First-principles data

KTi₂TaO₆ in P4mm, no. 99 (at p = 15 GPa) was studied in PBE (remark: not the ground state), where its mean atomic volume equals 12 A^3/atom.
Within PBE, WPdSi in Pnma, no. 62 is found to have an a of 6.517 angstrom, a length of lattice vector b of 3.641 angstrom, a c-axis lattice parameter of 7.463 angstrom, a ρ of 11.94 g cm⁻³ and an average nearest-neighbor distance of 2.447 angstrom.
An ultrathin sheet of InSb₃Se₆ was studied in PBEsol (remark: doubtful), where its ionization potential (IP) equals 5.2 eV.
AuGa₈Sb in C222, no. 21 was studied in PBE, where its formation enthalpy equals 0.0 eV/atom.
Within PBE, Li₂CaGeO₄ in I4̄2m, no. 121 (-0.5% (001) biaxial strain) is found to have an E(ε) − E(0) of 0.298 meV atom⁻¹ and a mean in-plane stress (negative in compression) of -0.688 GPa.
wurtzite CdS in P63mc was studied in r²SCAN (remark: doubtful: it includes the strain energy of another functional's geometry), where its ΔE relative to the ZB phase equals -2.73 meV atom⁻¹.
Within PBE, Mg3Zn3SSe5 in Cm (+0.75% biaxial strain in the (001) plane) is found to have an effective mass of electrons of 0.14 mₑ.
Ge₂Si₅C₅ in P3m1, no. 156 (at p = 1 GPa) was studied in PBEsol, where its mean atomic volume equals 12 A^3/atom.